Relaxed structures from a DFT study of the reaction Si-H* + P(NMe2)3 → Si-P(NMe2)2* + HNMe2 (ligand exchange on a hydrogen-ended surface) on Si(100)-(2×1), with one H on each dimer atom

They can include metastable forms, forms that only their symmetry keeps from distorting, and reference structures, such as a clean host or a free molecule. Many lattices were held, and may come from another functional. Learned potentials proposed many of the starting structures, and made any amorphous part.

A slab (6 C, 42 H, 3 N, 1 P and 56 Si atoms), relaxed in r2SCAN+rVV10 with the first 32 atoms held:
108
Lattice="10.8715 0 0 0 10.8715 0 0 0 30" pbc="T T F"
H 0.806 0.806 6.006
H 6.239 0.804 6
H 1.912 1.912 6.006
H 7.35 1.914 6
H 3.524 3.524 6.006
H 8.957 3.522 6
H 4.63 4.63 6.006
H 10.068 4.632 6
H 0.804 6.239 6
H 6.242 6.242 6.006
H 7.348 7.348 6.006
H 1.914 7.35 6
H 3.522 8.957 6
H 8.959 8.959 6.006
H 4.632 10.068 6
H 10.066 10.066 6.006
Si 0 0 6.928
Si 5.436 0 6.928
Si 2.718 2.718 6.928
Si 8.154 2.718 6.928
Si 0 5.436 6.928
Si 5.436 5.436 6.928
Si 2.718 8.154 6.928
Si 8.154 8.154 6.928
Si 4.077 1.359 8.287
Si 9.513 1.359 8.287
Si 1.359 4.077 8.287
Si 6.795 4.077 8.287
Si 4.077 6.795 8.287
Si 9.513 6.795 8.287
Si 1.359 9.513 8.287
Si 6.795 9.513 8.287
Si 8.13 0.023 9.644
Si 5.459 2.694 9.643
Si 10.85 2.74 9.642
Si 8.177 5.411 9.64
Si 2.695 5.459 9.643
Si 0.022 8.131 9.643
Si 5.414 8.178 9.642
Si 2.744 10.849 9.64
Si 1.364 1.359 10.913
Si 4.076 4.075 10.917
Si 6.798 6.795 10.911
Si 9.511 9.512 10.918
Si 6.794 1.359 11.085
Si 9.51 4.074 11.079
Si 1.36 6.797 11.082
Si 4.08 9.517 11.082
Si 0.004 0.003 12.225
Si 2.719 2.716 12.235
Si 5.437 5.437 12.224
Si 8.15 8.153 12.232
Si 5.437 0.001 12.491
Si 8.153 2.717 12.484
Si 10.867 5.435 12.475
Si 2.72 8.161 12.477
Si 9.591 1.279 13.717
Si 4.001 1.439 13.736
Si 1.427 4.002 13.716
Si 6.717 4.157 13.719
Si 4.155 6.725 13.71
Si 9.437 6.869 13.718
Si 6.873 9.434 13.73
Si 1.285 9.593 13.718
Si 2.205 0.51 14.945
Si 0.502 2.213 14.939
Si 4.912 3.254 14.932
Si 3.21 4.948 14.923
Si 7.65 5.94 14.938
Si 5.944 7.636 14.94
Si 10.372 8.657 14.931
Si 8.673 10.356 14.932
H 2.571 0.134 16.344
H 0.127 2.592 16.335
H 5.262 2.932 16.344
H 2.841 5.323 16.321
H 8.026 5.557 16.332
H 5.558 7.975 16.342
H 10.753 8.279 16.325
H 8.32 10.727 16.329
H 6.078 0.686 16.433
H 5.84 10.02 17.289
C 5.9 0.232 17.419
H 7.324 2.536 17.74
H 4.923 0.596 17.775
H 9.435 1.042 17.965
H 10.38 10.426 18.18
N 6.967 0.555 18.341
C 7.068 1.969 18.646
C 9.949 0.426 18.702
H 6.118 2.371 19.03
H 10.778 1.009 19.12
P 7.577 10.145 19.278
H 7.847 2.135 19.39
N 9.046 0.048 19.784
H 5.912 8.3 20.292
H 10.266 9.284 20.43
H 4.767 9.545 20.84
N 6.815 10.113 20.794
C 9.779 10.195 20.817
C 5.774 9.125 20.994
H 10.557 10.85 21.221
H 5.74 0.942 21.478
H 7.517 1.088 21.475
H 9.108 9.908 21.626
C 6.686 0.405 21.652
H 5.816 8.724 22.015
H 6.706 0.101 22.707

A slab (6 C, 42 H, 3 N, 1 P and 56 Si atoms), relaxed in r2SCAN+rVV10 with the first 32 atoms held:
108
Lattice="10.8715 0 0 0 10.8715 0 0 0 30" pbc="T T F"
H 0.806 0.806 6.006
H 6.239 0.804 6
H 1.912 1.912 6.006
H 7.35 1.914 6
H 3.524 3.524 6.006
H 8.957 3.522 6
H 4.63 4.63 6.006
H 10.068 4.632 6
H 0.804 6.239 6
H 6.242 6.242 6.006
H 7.348 7.348 6.006
H 1.914 7.35 6
H 3.522 8.957 6
H 8.959 8.959 6.006
H 4.632 10.068 6
H 10.066 10.066 6.006
Si 0 0 6.928
Si 5.436 0 6.928
Si 2.718 2.718 6.928
Si 8.154 2.718 6.928
Si 0 5.436 6.928
Si 5.436 5.436 6.928
Si 2.718 8.154 6.928
Si 8.154 8.154 6.928
Si 4.077 1.359 8.287
Si 9.513 1.359 8.287
Si 1.359 4.077 8.287
Si 6.795 4.077 8.287
Si 4.077 6.795 8.287
Si 9.513 6.795 8.287
Si 1.359 9.513 8.287
Si 6.795 9.513 8.287
Si 8.13 0.023 9.646
Si 5.468 2.687 9.642
Si 10.85 2.737 9.638
Si 8.178 5.406 9.644
Si 2.694 5.459 9.638
Si 0.016 8.14 9.642
Si 5.416 8.181 9.636
Si 2.739 10.851 9.651
Si 1.339 1.353 10.927
Si 4.079 4.069 10.899
Si 6.801 6.805 10.904
Si 9.507 9.518 10.93
Si 6.802 1.355 11.097
Si 9.505 4.049 11.081
Si 1.354 6.799 11.068
Si 4.1 9.525 11.082
Si 2.727 2.707 12.214
Si 5.436 5.442 12.196
Si 8.153 8.152 12.241
Si 10.833 0.018 12.268
Si 10.861 5.423 12.447
Si 2.722 8.171 12.446
Si 8.162 2.691 12.519
Si 5.466 10.865 12.517
Si 4.009 1.439 13.73
Si 1.43 4.001 13.672
Si 6.72 4.174 13.691
Si 4.147 6.732 13.67
Si 9.44 6.844 13.699
Si 1.295 9.597 13.688
Si 9.549 1.241 13.847
Si 6.919 9.433 13.779
Si 2.206 0.512 14.929
Si 0.519 2.239 14.929
Si 4.9 3.291 14.882
Si 3.193 4.967 14.882
Si 7.64 5.946 14.937
Si 5.923 7.634 14.911
Si 10.434 8.591 14.894
Si 8.68 10.25 15.161
H 0.081 8.089 16.198
H 2.569 0.116 16.325
H 0.223 2.705 16.317
H 5.264 3.031 16.298
H 2.828 5.335 16.285
H 7.996 5.538 16.331
H 5.465 8.004 16.281
H 6.996 1.827 16.747
H 5.668 10.777 16.659
H 4.635 1.233 17.248
P 8.566 9.187 17.32
H 9.586 1.004 17.36
H 0.434 0.577 17.546
C 5.53 0.628 17.47
N 6.738 1.418 17.641
C 10.299 0.438 17.96
N 9.936 9.909 17.976
H 6.706 7.385 18.052
H 5.325 0.068 18.386
H 5.709 3.135 18.426
C 6.574 2.478 18.622
H 0.912 9.167 18.645
N 7.492 9.237 18.622
H 7.476 3.095 18.654
C 6.554 8.149 18.816
H 5.511 8.492 18.764
H 10.407 8.075 18.875
C 10.719 9.12 18.91
H 10.301 0.858 18.98
H 8.152 0.163 19.467
H 6.43 2.035 19.613
C 7.565 10.161 19.737
H 6.715 7.692 19.802
H 10.608 9.488 19.942
H 6.563 10.5 20.025
H 8.013 9.668 20.612

A slab (6 C, 42 H, 3 N, 1 P and 56 Si atoms), relaxed in r2SCAN+rVV10 with the first 32 atoms held:
108
Lattice="10.8715 0 0 0 10.8715 0 0 0 30" pbc="T T F"
H 0.806 0.806 6.005
H 6.239 0.804 6
H 1.912 1.912 6.005
H 7.35 1.914 6
H 3.524 3.524 6.005
H 8.957 3.522 6
H 4.63 4.63 6.005
H 10.068 4.632 6
H 0.804 6.239 6
H 6.242 6.242 6.005
H 7.348 7.348 6.005
H 1.914 7.35 6
H 3.522 8.957 6
H 8.959 8.959 6.005
H 4.632 10.068 6
H 10.066 10.066 6.005
Si 0 0 6.928
Si 5.436 0 6.928
Si 2.718 2.718 6.928
Si 8.154 2.718 6.928
Si 0 5.436 6.928
Si 5.436 5.436 6.928
Si 2.718 8.154 6.928
Si 8.154 8.154 6.928
Si 4.077 1.359 8.287
Si 9.513 1.359 8.287
Si 1.359 4.077 8.287
Si 6.795 4.077 8.287
Si 4.077 6.795 8.287
Si 9.513 6.795 8.287
Si 1.359 9.513 8.287
Si 6.795 9.513 8.287
Si 8.13 0.024 9.641
Si 5.459 2.694 9.643
Si 10.848 2.741 9.64
Si 8.177 5.413 9.642
Si 2.696 5.458 9.642
Si 0.023 8.13 9.643
Si 5.413 8.178 9.64
Si 2.742 10.848 9.642
Si 1.358 1.36 10.912
Si 4.077 4.075 10.917
Si 6.796 6.799 10.913
Si 9.51 9.513 10.915
Si 6.795 1.358 11.084
Si 9.512 4.075 11.081
Si 1.361 6.795 11.082
Si 4.079 9.512 11.082
Si 0 0.001 12.226
Si 2.714 2.716 12.228
Si 5.44 5.437 12.225
Si 8.15 8.158 12.232
Si 8.155 2.716 12.484
Si 0.001 5.434 12.479
Si 2.721 8.153 12.482
Si 5.436 10.87 12.485
Si 9.592 1.281 13.723
Si 3.998 1.436 13.717
Si 1.434 4 13.723
Si 6.719 4.154 13.718
Si 4.156 6.715 13.719
Si 9.438 6.872 13.713
Si 6.87 9.437 13.734
Si 1.284 9.59 13.716
Si 2.209 0.507 14.937
Si 0.508 2.21 14.944
Si 4.927 3.226 14.928
Si 3.227 4.926 14.936
Si 7.654 5.942 14.933
Si 5.945 7.637 14.942
Si 10.371 8.656 14.932
Si 8.673 10.359 14.939
H 2.578 0.119 16.331
H 0.131 2.585 16.34
H 5.293 2.848 16.327
H 2.856 5.301 16.333
H 8.047 5.576 16.326
H 5.564 7.992 16.342
H 10.747 8.279 16.327
H 8.32 10.728 16.342
H 7.553 3.067 17.04
H 5.01 0.879 17.316
H 6.119 10.37 17.306
H 5.975 4.787 17.679
C 5.327 0.001 17.88
H 7.607 1.543 17.946
H 3.686 2.609 17.881
C 7.439 2.617 18.034
H 4.48 10.173 17.955
N 6.094 2.88 18.527
H 2.616 1.406 18.645
H 8.221 3.041 18.686
C 5.874 4.314 18.664
C 3.121 2.375 18.786
H 2.344 3.139 18.914
H 4.872 4.511 19.045
N 5.815 0.393 19.186
H 6.606 4.789 19.338
H 7.197 9.698 19.442
P 5.639 1.915 19.903
N 4.004 2.373 19.939
C 6.351 10.168 19.964
H 5.596 9.389 20.144
H 6.702 10.539 20.929
H 2.788 1.164 21.203
C 3.302 2.138 21.188
H 2.547 2.916 21.348
H 4.01 2.165 22.019

A slab (6 C, 42 H, 3 N, 1 P and 56 Si atoms), relaxed in r2SCAN+rVV10 with the first 32 atoms held:
108
Lattice="10.8715 0 0 0 10.8715 0 0 0 30" pbc="T T F"
H 0.806 0.806 6.005
H 6.239 0.804 6
H 1.912 1.912 6.005
H 7.35 1.914 6
H 3.524 3.524 6.005
H 8.957 3.522 6
H 4.63 4.63 6.005
H 10.068 4.632 6
H 0.804 6.239 6
H 6.242 6.242 6.005
H 7.348 7.348 6.005
H 1.914 7.35 6
H 3.522 8.957 6
H 8.959 8.959 6.005
H 4.632 10.068 6
H 10.066 10.066 6.005
Si 0 0 6.928
Si 5.436 0 6.928
Si 2.718 2.718 6.928
Si 8.154 2.718 6.928
Si 0 5.436 6.928
Si 5.436 5.436 6.928
Si 2.718 8.154 6.928
Si 8.154 8.154 6.928
Si 4.077 1.359 8.287
Si 9.513 1.359 8.287
Si 1.359 4.077 8.287
Si 6.795 4.077 8.287
Si 4.077 6.795 8.287
Si 9.513 6.795 8.287
Si 1.359 9.513 8.287
Si 6.795 9.513 8.287
Si 8.13 0.024 9.642
Si 5.46 2.694 9.642
Si 10.847 2.741 9.641
Si 8.176 5.412 9.641
Si 2.696 5.459 9.642
Si 0.022 8.132 9.641
Si 5.413 8.176 9.642
Si 2.741 10.848 9.641
Si 1.357 1.358 10.912
Si 4.08 4.076 10.915
Si 6.796 6.794 10.916
Si 9.511 9.513 10.915
Si 6.795 1.359 11.085
Si 9.508 4.074 11.081
Si 1.361 6.797 11.079
Si 4.079 9.514 11.081
Si 10.87 0.001 12.229
Si 2.717 2.717 12.223
Si 5.442 5.431 12.233
Si 8.151 8.156 12.23
Si 5.437 -0.001 12.486
Si 8.151 2.716 12.489
Si 10.869 5.436 12.472
Si 2.721 8.157 12.481
Si 9.587 1.278 13.725
Si 3.996 1.436 13.718
Si 1.432 4.003 13.706
Si 6.719 4.15 13.735
Si 4.157 6.719 13.716
Si 9.438 6.871 13.712
Si 6.874 9.436 13.73
Si 1.284 9.591 13.719
Si 2.206 0.511 14.939
Si 0.506 2.217 14.926
Si 4.908 3.234 14.931
Si 3.213 4.936 14.927
Si 7.659 5.941 14.94
Si 5.948 7.637 14.94
Si 10.37 8.656 14.933
Si 8.67 10.357 14.943
H 2.582 0.138 16.336
H 0.131 2.613 16.314
H 5.247 2.864 16.332
H 2.837 5.309 16.324
H 8.061 5.579 16.33
H 5.564 7.998 16.338
H 10.747 8.277 16.328
H 8.311 10.716 16.343
H 6.039 0.765 16.748
H 6.373 4.427 17.627
H 5.945 10.081 17.598
C 5.91 0.3 17.728
H 10.504 0.81 17.862
H 4.907 0.562 18.102
P 7.752 2.2 18.284
H 10.688 3.214 18.462
N 6.963 0.732 18.622
C 6.265 4.417 18.713
H 9.261 10.699 18.664
C 9.937 0.671 18.798
H 5.21 4.202 18.951
H 6.495 5.422 19.092
N 9.197 1.865 19.188
N 7.167 3.44 19.287
C 10.103 2.991 19.369
H 10.656 0.424 19.588
H 9.547 3.886 19.646
H 6.937 9.893 19.835
C 6.887 0.114 19.933
H 10.811 2.755 20.172
H 5.947 0.359 20.45
H 7.725 0.444 20.548
C 7.099 3.371 20.735
H 7.844 2.666 21.105
H 6.104 3.056 21.086
H 7.309 4.358 21.17

A slab (6 C, 42 H, 3 N, 1 P and 56 Si atoms), relaxed in r2SCAN+rVV10 with the first 32 atoms held:
108
Lattice="10.8715 0 0 0 10.8715 0 0 0 30" pbc="T T F"
H 0.806 0.806 6.005
H 6.239 0.804 6
H 1.912 1.912 6.005
H 7.35 1.914 6
H 3.524 3.524 6.005
H 8.957 3.522 6
H 4.63 4.63 6.005
H 10.068 4.632 6
H 0.804 6.239 6
H 6.242 6.242 6.005
H 7.348 7.348 6.005
H 1.914 7.35 6
H 3.522 8.957 6
H 8.959 8.959 6.005
H 4.632 10.068 6
H 10.066 10.066 6.005
Si 0 0 6.928
Si 5.436 0 6.928
Si 2.718 2.718 6.928
Si 8.154 2.718 6.928
Si 0 5.436 6.928
Si 5.436 5.436 6.928
Si 2.718 8.154 6.928
Si 8.154 8.154 6.928
Si 4.077 1.359 8.287
Si 9.513 1.359 8.287
Si 1.359 4.077 8.287
Si 6.795 4.077 8.287
Si 4.077 6.795 8.287
Si 9.513 6.795 8.287
Si 1.359 9.513 8.287
Si 6.795 9.513 8.287
Si 8.129 0.024 9.642
Si 5.459 2.694 9.642
Si 10.848 2.741 9.641
Si 8.177 5.413 9.642
Si 2.696 5.458 9.642
Si 0.022 8.131 9.642
Si 5.413 8.177 9.642
Si 2.742 10.848 9.641
Si 1.361 1.36 10.912
Si 4.077 4.074 10.916
Si 6.796 6.796 10.915
Si 9.509 9.512 10.914
Si 6.793 1.359 11.084
Si 9.512 4.077 11.081
Si 1.36 6.796 11.081
Si 4.077 9.512 11.083
Si 0.001 0 12.221
Si 2.717 2.716 12.231
Si 5.439 5.433 12.227
Si 8.149 8.158 12.232
Si 5.434 -0.001 12.486
Si 8.153 2.718 12.481
Si 0.001 5.436 12.479
Si 2.718 8.154 12.482
Si 9.591 1.281 13.711
Si 3.998 1.434 13.726
Si 1.434 4 13.722
Si 6.718 4.152 13.723
Si 4.155 6.714 13.716
Si 9.437 6.874 13.715
Si 6.869 9.438 13.732
Si 1.279 9.59 13.716
Si 2.201 0.508 14.937
Si 0.5 2.211 14.936
Si 4.929 3.223 14.94
Si 3.228 4.927 14.936
Si 7.651 5.945 14.933
Si 5.941 7.639 14.939
Si 10.363 8.662 14.934
Si 8.668 10.369 14.935
H 2.56 0.126 16.334
H 0.118 2.591 16.329
H 5.305 2.838 16.33
H 2.855 5.309 16.332
H 8.042 5.584 16.327
H 5.552 7.989 16.337
H 10.741 8.286 16.329
H 8.316 10.772 16.325
H 5.696 10.728 16.677
H 4.681 0.943 17.649
C 5.239 0.007 17.673
H 4.535 10.056 17.84
H 7.3 3.943 17.939
H 7.407 9.311 17.926
H 5.621 4.485 18.14
C 6.449 3.949 18.624
N 6.219 0.021 18.75
P 7.273 1.402 18.767
N 6.061 2.586 18.931
C 6.885 9.599 18.854
H 6.135 8.828 19.062
H 4.052 2.989 19.37
H 9.823 1.815 19.5
H 6.733 4.516 19.526
H 7.612 9.61 19.666
C 4.924 2.504 19.829
H 4.678 1.46 20.022
N 8.018 1.096 20.26
C 9.368 1.578 20.464
H 5.118 3.006 20.789
H 9.98 0.811 20.958
H 9.395 2.482 21.092
H 6.334 0.356 21.249
C 7.317 0.767 21.485
H 7.877 0.013 22.054
H 7.188 1.647 22.134

A slab (6 C, 42 H, 3 N, 1 P and 56 Si atoms), relaxed in r2SCAN+rVV10 with the first 32 atoms held:
108
Lattice="10.8715 0 0 0 10.8715 0 0 0 30" pbc="T T F"
H 0.806 0.806 6.006
H 6.239 0.804 6
H 1.912 1.912 6.006
H 7.35 1.914 6
H 3.524 3.524 6.006
H 8.957 3.522 6
H 4.63 4.63 6.006
H 10.068 4.632 6
H 0.804 6.239 6
H 6.242 6.242 6.006
H 7.348 7.348 6.006
H 1.914 7.35 6
H 3.522 8.957 6
H 8.959 8.959 6.006
H 4.632 10.068 6
H 10.066 10.066 6.006
Si 0 0 6.928
Si 5.436 0 6.928
Si 2.718 2.718 6.928
Si 8.154 2.718 6.928
Si 0 5.436 6.928
Si 5.436 5.436 6.928
Si 2.718 8.154 6.928
Si 8.154 8.154 6.928
Si 4.077 1.359 8.287
Si 9.513 1.359 8.287
Si 1.359 4.077 8.287
Si 6.795 4.077 8.287
Si 4.077 6.795 8.287
Si 9.513 6.795 8.287
Si 1.359 9.513 8.287
Si 6.795 9.513 8.287
Si 8.13 0.024 9.643
Si 5.46 2.694 9.643
Si 10.849 2.741 9.642
Si 8.178 5.413 9.643
Si 2.696 5.457 9.643
Si 0.022 8.13 9.643
Si 5.414 8.177 9.642
Si 2.743 10.849 9.642
Si 1.362 1.36 10.915
Si 4.077 4.073 10.917
Si 6.796 6.796 10.915
Si 9.508 9.511 10.916
Si 6.796 1.36 11.086
Si 9.511 4.073 11.082
Si 1.358 6.793 11.08
Si 4.082 9.515 11.082
Si 0.001 -0.001 12.223
Si 2.72 2.714 12.235
Si 5.44 5.432 12.227
Si 8.148 8.157 12.235
Si 5.439 0.002 12.491
Si 8.154 2.718 12.49
Si 10.87 5.43 12.48
Si 2.722 8.153 12.473
Si 9.595 1.278 13.722
Si 4.005 1.437 13.732
Si 1.433 3.998 13.723
Si 6.716 4.155 13.73
Si 4.152 6.716 13.709
Si 9.435 6.866 13.716
Si 6.871 9.439 13.738
Si 1.287 9.586 13.707
Si 2.212 0.498 14.932
Si 0.512 2.204 14.943
Si 4.921 3.236 14.946
Si 3.221 4.935 14.934
Si 7.642 5.952 14.94
Si 5.929 7.646 14.939
Si 10.38 8.649 14.925
Si 8.685 10.349 14.933
H 2.58 0.098 16.321
H 0.134 2.578 16.34
H 5.284 2.885 16.347
H 2.846 5.317 16.329
H 8.024 5.592 16.339
H 5.52 8.004 16.328
H 10.757 8.277 16.322
H 8.35 10.71 16.337
H 7.538 1.951 16.639
H 7.767 3.477 17.514
C 7.736 2.385 17.622
H 7.159 9.121 17.603
H 3.183 1.929 17.848
H 8.734 2.049 17.948
P 5.876 0.539 18.27
N 6.688 2.008 18.549
H 3.024 10.356 18.512
H 4.381 2.934 18.69
C 7.336 9.165 18.679
C 3.716 2.078 18.803
H 8.408 9.353 18.845
H 7.098 8.182 19.108
N 4.467 0.9 19.221
N 6.498 10.187 19.271
C 3.566 10.643 19.429
H 2.969 2.312 19.569
H 6.813 3.731 19.736
C 6.827 2.639 19.848
H 4.12 9.774 19.783
H 2.823 0.046 20.185
H 7.772 2.365 20.343
H 5.996 2.348 20.493
C 6.644 10.292 20.71
H 7.663 10.592 21
H 5.936 0.151 21.101
H 6.435 9.323 21.181

A slab (4 C, 35 H, 2 N, 1 P and 56 Si atoms), relaxed in r2SCAN+rVV10 with the first 32 atoms held:
98
Lattice="10.8715 0 0 0 10.8715 0 0 0 30" pbc="T T F"
H 0.806 0.806 6.005
H 6.239 0.804 6
H 1.912 1.912 6.005
H 7.35 1.914 6
H 3.524 3.524 6.005
H 8.957 3.522 6
H 4.63 4.63 6.005
H 10.068 4.632 6
H 0.804 6.239 6
H 6.242 6.242 6.005
H 7.348 7.348 6.005
H 1.914 7.35 6
H 3.522 8.957 6
H 8.959 8.959 6.005
H 4.632 10.068 6
H 10.066 10.066 6.005
Si 0 0 6.928
Si 5.436 0 6.928
Si 2.718 2.718 6.928
Si 8.154 2.718 6.928
Si 0 5.436 6.928
Si 5.436 5.436 6.928
Si 2.718 8.154 6.928
Si 8.154 8.154 6.928
Si 4.077 1.359 8.287
Si 9.513 1.359 8.287
Si 1.359 4.077 8.287
Si 6.795 4.077 8.287
Si 4.077 6.795 8.287
Si 9.513 6.795 8.287
Si 1.359 9.513 8.287
Si 6.795 9.513 8.287
Si 8.13 0.024 9.644
Si 5.461 2.692 9.64
Si 10.849 2.741 9.644
Si 8.177 5.411 9.64
Si 2.695 5.459 9.643
Si 0.021 8.132 9.64
Si 5.413 8.177 9.644
Si 2.742 10.849 9.64
Si 1.362 1.358 10.914
Si 4.079 4.072 10.911
Si 6.796 6.79 10.914
Si 9.511 9.512 10.916
Si 6.794 1.36 11.085
Si 9.507 4.075 11.082
Si 1.356 6.798 11.08
Si 4.077 9.517 11.082
Si 0 0.002 12.227
Si 2.725 2.714 12.228
Si 5.439 5.427 12.226
Si 8.151 8.151 12.229
Si 5.436 0.002 12.487
Si 8.151 2.717 12.49
Si 10.867 5.437 12.476
Si 2.716 8.158 12.478
Si 9.587 1.276 13.719
Si 4.003 1.438 13.735
Si 1.434 4.002 13.703
Si 6.713 4.15 13.734
Si 4.152 6.718 13.702
Si 9.432 6.87 13.723
Si 6.875 9.437 13.717
Si 1.281 9.595 13.722
Si 2.202 0.517 14.942
Si 0.501 2.225 14.928
Si 3.216 4.938 14.922
Si 7.636 5.95 14.942
Si 5.928 7.651 14.927
Si 10.363 8.662 14.936
Si 4.916 3.237 14.953
Si 8.646 10.377 14.954
H 2.568 0.138 16.342
H 0.154 2.651 16.314
H 2.831 5.324 16.313
H 8.013 5.582 16.341
H 5.5 7.997 16.312
H 10.762 8.266 16.322
H 5.26 2.893 16.363
P 7.65 0.489 16.729
H 8.557 8.703 17.43
H 10.318 10.484 17.425
N 8.949 1.195 17.568
N 6.962 10.059 17.576
H 5.203 0.282 17.881
H 7.843 2.948 17.865
C 10.09 0.458 18.078
H 0.1 1.11 18.113
H 7.059 8.031 18.1
C 7.705 8.919 18.079
C 8.672 2.408 18.326
H 9.556 3.057 18.321
H 5.095 9.431 18.302
C 5.743 10.317 18.329
H 9.917 0.07 19.094
H 8.083 9.084 19.1
H 8.413 2.196 19.375
H 5.947 10.555 19.385

A slab (4 C, 35 H, 2 N, 1 P and 56 Si atoms), relaxed in r2SCAN+rVV10 with the first 32 atoms held:
98
Lattice="10.8715 0 0 0 10.8715 0 0 0 30" pbc="T T F"
H 0.806 0.806 6.005
H 6.239 0.804 6
H 1.912 1.912 6.005
H 7.35 1.914 6
H 3.524 3.524 6.005
H 8.957 3.522 6
H 4.63 4.63 6.005
H 10.068 4.632 6
H 0.804 6.239 6
H 6.242 6.242 6.005
H 7.348 7.348 6.005
H 1.914 7.35 6
H 3.522 8.957 6
H 8.959 8.959 6.005
H 4.632 10.068 6
H 10.066 10.066 6.005
Si 0 0 6.928
Si 5.436 0 6.928
Si 2.718 2.718 6.928
Si 8.154 2.718 6.928
Si 0 5.436 6.928
Si 5.436 5.436 6.928
Si 2.718 8.154 6.928
Si 8.154 8.154 6.928
Si 4.077 1.359 8.287
Si 9.513 1.359 8.287
Si 1.359 4.077 8.287
Si 6.795 4.077 8.287
Si 4.077 6.795 8.287
Si 9.513 6.795 8.287
Si 1.359 9.513 8.287
Si 6.795 9.513 8.287
Si 8.13 0.024 9.644
Si 5.461 2.692 9.64
Si 10.849 2.741 9.644
Si 8.177 5.412 9.64
Si 2.695 5.459 9.643
Si 0.021 8.132 9.641
Si 5.413 8.176 9.643
Si 2.742 10.848 9.64
Si 1.363 1.358 10.914
Si 4.08 4.073 10.911
Si 6.796 6.792 10.915
Si 9.512 9.512 10.917
Si 6.794 1.361 11.086
Si 9.508 4.075 11.083
Si 1.356 6.798 11.08
Si 4.078 9.516 11.082
Si 0 0.003 12.227
Si 2.725 2.715 12.228
Si 5.439 5.428 12.226
Si 8.151 8.153 12.23
Si 5.436 0.002 12.487
Si 8.151 2.718 12.491
Si 10.867 5.437 12.477
Si 2.717 8.158 12.477
Si 9.587 1.276 13.721
Si 4.004 1.438 13.733
Si 1.435 4.001 13.704
Si 6.713 4.151 13.734
Si 4.152 6.717 13.702
Si 9.431 6.87 13.723
Si 6.875 9.438 13.72
Si 1.282 9.594 13.72
Si 2.204 0.515 14.941
Si 0.503 2.223 14.93
Si 3.217 4.937 14.922
Si 7.635 5.95 14.943
Si 5.927 7.651 14.929
Si 10.364 8.662 14.933
Si 4.917 3.236 14.952
Si 8.646 10.376 14.957
H 2.575 0.135 16.339
H 0.158 2.65 16.316
H 2.832 5.323 16.314
H 8.013 5.582 16.342
H 5.5 8.001 16.314
H 10.764 8.264 16.318
H 5.265 2.888 16.36
P 7.678 0.479 16.756
H 8.554 8.651 17.36
H 10.34 10.429 17.421
N 8.996 1.161 17.586
N 6.996 10.038 17.594
H 7.907 2.917 17.924
H 5.272 0.286 17.998
C 10.136 0.409 18.075
H 0.157 1.047 18.092
H 7.082 8.009 18.111
C 7.744 8.883 18.055
H 9.635 3.021 18.319
C 8.75 2.373 18.353
H 5.158 9.432 18.408
C 5.82 10.307 18.409
H 9.977 0.027 19.096
H 8.182 9.037 19.053
H 8.529 2.158 19.41
H 6.081 10.532 19.455

A slab (4 C, 35 H, 2 N, 1 P and 56 Si atoms), relaxed in r2SCAN+rVV10 with the first 32 atoms held:
98
Lattice="10.8715 0 0 0 10.8715 0 0 0 30" pbc="T T F"
H 0.806 0.806 6.005
H 6.239 0.804 6
H 1.912 1.912 6.005
H 7.35 1.914 6
H 3.524 3.524 6.005
H 8.957 3.522 6
H 4.63 4.63 6.005
H 10.068 4.632 6
H 0.804 6.239 6
H 6.242 6.242 6.005
H 7.348 7.348 6.005
H 1.914 7.35 6
H 3.522 8.957 6
H 8.959 8.959 6.005
H 4.632 10.068 6
H 10.066 10.066 6.005
Si 0 0 6.928
Si 5.436 0 6.928
Si 2.718 2.718 6.928
Si 8.154 2.718 6.928
Si 0 5.436 6.928
Si 5.436 5.436 6.928
Si 2.718 8.154 6.928
Si 8.154 8.154 6.928
Si 4.077 1.359 8.287
Si 9.513 1.359 8.287
Si 1.359 4.077 8.287
Si 6.795 4.077 8.287
Si 4.077 6.795 8.287
Si 9.513 6.795 8.287
Si 1.359 9.513 8.287
Si 6.795 9.513 8.287
Si 8.129 0.022 9.644
Si 5.462 2.689 9.64
Si 10.849 2.742 9.642
Si 8.177 5.414 9.643
Si 2.693 5.458 9.641
Si 0.018 8.133 9.642
Si 5.415 8.178 9.642
Si 2.744 10.848 9.642
Si 1.361 1.359 10.912
Si 4.077 4.07 10.906
Si 6.8 6.802 10.918
Si 9.51 9.514 10.922
Si 6.794 1.356 11.087
Si 9.509 4.074 11.082
Si 1.353 6.797 11.077
Si 4.084 9.516 11.082
Si -0.001 0.007 12.227
Si 2.722 2.714 12.227
Si 5.439 5.429 12.211
Si 8.153 8.161 12.249
Si 8.156 2.709 12.486
Si 10.866 5.436 12.478
Si 2.715 8.16 12.468
Si 5.44 10.87 12.498
Si 9.582 1.267 13.73
Si 3.998 1.436 13.732
Si 1.427 3.994 13.706
Si 6.716 4.151 13.71
Si 4.139 6.706 13.685
Si 9.439 6.871 13.732
Si 1.286 9.595 13.711
Si 6.872 9.438 13.758
Si 2.199 0.513 14.942
Si 0.497 2.219 14.939
Si 4.921 3.243 14.928
Si 3.212 4.932 14.916
Si 7.638 5.935 14.933
Si 5.915 7.618 14.913
Si 10.38 8.665 14.933
Si 8.671 10.365 15.006
H 2.57 0.125 16.337
H 0.154 2.637 16.328
H 5.289 2.91 16.333
H 2.843 5.322 16.311
H 7.992 5.553 16.334
H 5.487 7.954 16.304
H 10.798 8.282 16.315
H 5.994 10.386 16.385
H 7.506 8.544 17.13
P 8.733 0.259 17.156
H 5.096 0.777 17.244
C 5.98 0.131 17.287
N 7.181 0.951 17.358
H 8.906 7.676 17.792
C 8.194 8.494 17.974
N 8.886 9.756 18.133
H 5.873 10.338 18.159
H 6.218 2.518 18.368
C 7.112 1.894 18.474
H 7.993 2.538 18.467
H 7.609 8.237 18.869
H 10.685 8.959 18.907
C 9.926 9.718 19.147
H 10.417 10.69 19.214
H 7.056 1.383 19.449
H 9.502 9.471 20.13
